cubic LiAg₃O₂ in Pn-3m, No. 224; HSE (remark: doubtful: it includes the strain energy of another functional's geometry); mixing energy relative to Li₂O and Ag₂O in the Fm-3m structure: 127.7 meV/atom